Simulation summary

Cd3Se2Te (P3m1), sulfur substitutional on selenium (site 1 of 2), 1 in every 18 substituted
functional: r²SCAN
substitution energy: 0.0 eV

Ti2N2S (Cmc21)
functional: GGA-PBE
static relative permittivity: 15